Computed values

bare Ru(0001), reaction Ru(dmbd)(CO)3 → C9H9O3Ru* + H* (by C-H scission; Ru(dmbd)(CO)3 = tricarbonyl(2,3-dimethylbutadiene)ruthenium) at a full inhibitor layer of butanal (bound by butanal → C4H7O* + ½ H2; 3.8 per nm²), 1.57 nm² cell; r²SCAN+rVV10 (remark: an unconfirmed saddle; the inhibitors move aside, over an unknown barrier); q_Bader of the reacting Ru atom at the transition state: 0.07 e; q_Bader of the reacting C atom at the transition state: -0.08 e; q_Bader of the reacting H atom at the transition state: -0.20 e
amorphous In-Ga-Zn oxide (In:Ga:Zn = 2:1:1), In atom (neighbours O at 2.13, 2.20, 2.21, 2.23, 2.23 and 2.25 Å; nearest metal Zn at 3.08 Å; 4.31 Å from the defect) at interstitial H (charge 0; as H on metal; nearest metals Zn at 1.7 Å, In at 2.5 Å, Ga at 2.6 Å, In at 2.7 Å and In at 2.7 Å); LAK on r²SCAN geometries (remark: a learned potential made the glass; this form is never the stable one in HSE06); s-like net spin within the atom's PAW radius: -0.002 electrons; spin-up minus spin-down p occupancy of the atom's PAW sphere: -0.001 electrons; d component of the site-projected spin magnetisation (PAW sphere): 0.001 electrons
gaseous ReOF3, name: trifluorooxorhenium; ωB97M-V//ωB97X-D3(BJ) (remark: not checked against measurements; spin-contaminated); vertical detachment energy of the anion: 3.61 eV
anatase-phase TiO2 with 1 Pb substituted for Ti and 1 O atom removed in a cell of 12 formula units, most stable of the configurations tested, unstressed, P1 space group, axes in the ideal anatase setting with a ≤ b; PBEsol on r²SCAN+rVV10 geometries (remark: not checked against measurements; the anatase cell is partly reconstructed); average titanium Born charge along a: 5.92 e; average Born effective charge of Ti along the b axis: 6.32 e; mean cc component of the Born effective charge tensor of Ti: 5.40 e; average lead Born charge along a: 2.66 e; average Born effective charge of Pb along the b axis: 3.26 e; mean cc component of the Born effective charge tensor of Pb: 3.62 e
amorphous SiOCN containing 11 atomic percent hydrogen (modeled as Si40O40N18C10H14), reaction Si-N + HF → Si-F + H-N of one molecule with one Si-N bond, one representative bond, length 1.72 Å, reacting Si center with 2 O and 2 N neighbors, departing N with 3 Si at 122° and 127° relative to the bond; transition-state theory on r²SCAN+rVV10 (remark: not checked against measurements; the glass is a bond-switching model; may be several orders of magnitude too high; the attacked bond doesn't fully break; no tunnelling or back reaction); base-10 logarithm of the unimolecular rate constant in s⁻¹ for reaction of the pre-reactive complex at 25 °C: -9.2; log₁₀ k_eff (effective rate per bond in s⁻¹, equilibrium with 1 bar gas, 25 °C): -9.5
(2×1)-reconstructed Si(100) surface with each dimer atom capped by one H, F atom (in F4S, which has no bond to the surface; bonded to S; F-S 1.68 Å; one of 2 alike) of reacted SF6 (split into F4S (with no bond to the surface) and 2 × F (on Si)), θ = 0.85 nm⁻²; HSE06 ΔSCF on r²SCAN+rVV10 geometries (remark: not checked against measurements; other products may be lower; less sure, as electrons probably drifted into a level that the hole pulls down); F 1s BE shift (reference: F attached to S in SF6 vapor): -4.43 eV
layered hexagonal (held flat) GaN with Lu on 33.3% of the cation sites, stress-free, one quasi-random Ga32Lu16N48 cell; r²SCAN+rVV10 (remark: not checked against measurements); ΔE vs. wurtzite (B4): 237.0 meV per formula unit
an antiparallel bilayer of GaS in AbbA CbbC stacking, sites lettered from the bottom, anions in capitals; r²SCAN+rVV10 (remark: not checked against measurements); vacuum-aligned VBM (upper-side vacuum as zero, at 0.17 of the Γ-to-K path): -6.187 eV; wavefunction weight on layer 1 from the bottom at the valence band edge Ev: 50 %; wavefunction weight on layer 2 from the bottom at the valence band edge Ev: 50 %; conduction band edge position Ec relative to the upper vacuum level, at 0.92 of the way from the zone center to M: -3.782 eV; fraction of the CBM state localized on layer 1 from the bottom: 50 %; fraction of the CBM state localized on layer 2 from the bottom: 50 %
gaseous RhOF2⁺, singlet, cation of: difluorooxorhodium; ωB97X-D3(BJ) (remark: a ground state's spin is unsure); interatomic distance d(Rh-O): 1.560 Å; center-to-ligand Rh-F separation: 1.780 Å; bond angle ∠(F–Rh–F): 97 °; ∠F–Rh–O: 132 °
gas-phase dissociation dmp → (CH3)2NCH2CH2CH + H, parent molecule: 3-dimethylaminopropyl radical; r²SCAN-D4//ωB97X-D3(BJ) (remark: not checked against measurements; a ground state's spin is unsure); bond dissociation energy (BDE) at 0 K: 4.48 eV
glassy Ga2O3, Ga atom (neighbours O at 1.88, 1.88, 1.89, 1.94 and 2.20 Å; nearest metal Ga at 3.05 Å; 3.13 Å from the defect) at interstitial H (charge +1; as a hydroxyl; nearest metals Ga at 2.3 Å, Ga at 2.4 Å, Ga at 2.5 Å, Ga at 2.7 Å and Ga at 3.1 Å); HSE06 on r²SCAN geometries (remark: such values missed their lab check; a learned potential made the glass); ⁷¹Ga QCC (C_Q): -21.6 MHz; electric-field-gradient (EFG) asymmetry η: 0.74
molecule of O2 occupying an interstice in an amorphous oxide of In and Zn in the atomic ratio 5:1, void-adjacent site where it sits as triplet O2 in charge state 0, neither O bonded to a metal; HISS (remark: a learned potential made the glass; not checked against measurements, and a related check on crystals missed; one site in one model; includes a lasting rearrangement of the glass); (0/-2) level's depth below the conduction band minimum: 0.44 eV; (-1/-2) level's depth below the conduction band minimum: 0.31 eV
the reaction SiH3N(CH3)2* → N(CH3)2* + SiH3* on Si-terminated C54-TiSi2(111); rev-vdW-DF2 (remark: not checked against measurements); reaction energy with each species adsorbed separately: -0.03 eV
CH2C* → CH2* + C* on Al-terminated Al3Ta(110); harmonic transition-state theory on rev-vdW-DF2 (remark: this method missed its lab check on barriers); log10 of the forward rate coefficient in s⁻¹ at 200 °C: -5.7; log10 of the forward rate coefficient in s⁻¹ at 300 °C: -2.4; log10 of the forward rate coefficient in s⁻¹ at 400 °C: -0.1; log10 of the reverse rate constant in s⁻¹ at 300 °C, per site at unit coverages: 5.0
reaction TiCpNCl2* → TiNCl2* + (Cp)* on N/Ti-terminated TiN(100); harmonic transition-state theory on r²SCAN+rVV10//rev-vdW-DF2 (remark: the same calculation in rev-vdW-DF2 missed its lab check on barriers); log10 of the forward rate coefficient in s⁻¹ at 200 °C: -7.2; log10 of the forward rate coefficient in s⁻¹ at 300 °C: -3.7; log10 of the forward rate coefficient in s⁻¹ at 400 °C: -1.3; log10 of the reverse rate constant in s⁻¹ at 300 °C, per site at unit coverages: -5.5
amorphous In-Ga-Zn oxide (In:Ga:Zn = 4:2:3), O atom (bonded to 1 In, 1 Ga and 1 Zn; 2.97 Å from the defect) at an O vacancy (charge 0; the missing O was bonded to 1 In and 2 Ga; nearest metals Ga at 1.5 Å, In at 1.7 Å, Ga at 2.9 Å, In at 3.0 Å and Zn at 3.2 Å); LAK on r²SCAN geometries (remark: such values missed their lab check; a learned potential made the glass); C_Q(¹⁷O): 4.52 MHz
reaction Ru(tmm)(CO)3(g) + 6 Al(CH3)3(g) → RuAl6(s) + CH3CCH(g) + 1/2 C2H2(g) + 3 CO(g) + 1/2 H2(g) + 18 CH3(g), tmm: trimethylenemethane; CCSD(T) with measured sublimation enthalpies and rev-vdW-DF2's formation energy of the solid; enthalpy of reaction at 298 K: 31.96 eV
amorphous ternary oxide containing indium and zinc in a mole ratio of 1 to 5, Zn atom (bonded to 4 O; 3.98 Å from the defect) at an O vacancy holding one H (charge -1; as H on metal; the missing O was bonded to 1 In and 3 Zn; nearest metals Zn at 1.8 Å, Zn at 2.2 Å, In at 2.3 Å, Zn at 2.5 Å and Zn at 3.1 Å); r2SCAN (remark: not checked against measurements; a learned potential made the glass; it may ionize in a larger cell; metals trap two of the electrons, and in HSE06 such forms are almost never as stable as charge +1; without the cell's charged background, about 0.2 eV higher per unit of positive charge; with the core hole its sign may differ); initial-state chemical shift of the Zn 1s binding energy from its mean in the defect-free film: 0.30 eV; initial-state chemical shift of the Zn 1s XPS binding energy from the same atom's defect-free value: -0.02 eV
amorphous In-Ga-Zn oxide (In:Ga:Zn = 2:3:1), In atom (neighbours O at 2.10, 2.14, 2.14, 2.19, 2.24 and 2.47 Å; nearest metal Zn at 3.01 Å; 4.21 Å from the defect) at an O vacancy (charge +1; the missing O was bonded to 1 In, 1 Ga and 1 Zn; nearest metals In at 1.9 Å, Zn at 2.3 Å, Ga at 2.6 Å, In at 3.0 Å and In at 3.2 Å); LAK on r²SCAN geometries (remark: a learned potential made the glass; this form is never the stable one in HSE06); s-like net spin within the atom's PAW radius: 0.002 electrons; spin-up minus spin-down p occupancy of the atom's PAW sphere: 0.000 electrons; d component of the site-projected spin magnetisation (PAW sphere): 0.000 electrons
LuAg4 [I4/m], geometry optimized at the r²SCAN level; HSE06 + Boltzmann transport with a constant mean free path (remark: not checked against measurements); transverse orbital magnetoresistance Δρ/ρ at Bλ = 100 T nm (averaged over three axes): 1.1 %; transverse orbital magnetoresistance Δρ/ρ at Bλ = 1000 T nm (averaged over three axes): 31 %; longitudinal orbital magnetoresistance Δρ/ρ at Bℓ = 100 T nm, averaged over three axes: 0.69 %; longitudinal orbital magnetoresistance Δρ/ρ at Bℓ = 1000 T nm, averaged over three axes: 18 %
Al3Sc (scandium trialuminide) [Pm-3m], Ni_Al center, rich limits from the elemental reference phases or the onset of spontaneous vacancy formation, neglecting secondary compound phases; r2SCAN (remark: not checked against measurements); dissolution energy of Ni from bulk Ni (Al-rich): -0.21 eV; dissolution energy of Ni from bulk Ni (Sc-rich): -0.86 eV
glassy InGaZnO4, O atom (neighbours Zn at 1.94 Å (which has 4 O), Zn at 2.04 Å (4 O), In at 2.16 Å (5 O), In at 2.17 Å (6 O); 3.98 Å from the defect) at an O vacancy (charge 0; the missing O was bonded to 1 In, 1 Ga and 1 Zn; nearest metals Zn at 1.6 Å, Ga at 1.9 Å, In at 1.9 Å, Ga at 2.6 Å and Ga at 3.0 Å); LAK with a full core hole on r²SCAN geometries (remark: such values missed their lab check; a learned potential made the glass); O K-edge XANES onset shift (same atom, with defect minus without): 0.09 eV; O K-edge XAS centroid shift vs. the same atom in the defect-free structure: 0.08 eV
an isolated pair of neutral Al and Sr atoms, lowest electronic state found, relative to the separate atoms; scalar-relativistic LDA (remark: not checked against measurements); two-body interaction energy at 1.8 Å separation: 6.324 eV; two-body interaction energy at 2 Å separation: 3.146 eV; two-body interaction energy at 2.2 Å separation: 1.263 eV; two-body interaction energy at 2.4 Å separation: 0.195 eV; two-body interaction energy at 2.6 Å separation: -0.332 eV; two-body interaction energy at 2.8 Å separation: -0.581 eV
CdS [P63mc], Co on Cd's site at the I2 stacking fault on (0001), charge 0; r2SCAN; magnetic moment of the cobalt atom on the lattice site closest to the fault: 2.50 μB; m_Co away from the fault (bulk-like site): 2.50 μB